With r2SCANh, we obtain for Cs2NaInBr4 (P2/m) (with the lattice vectors of Cs2NaInI4) a calculated band-gap energy of 4.00 eV.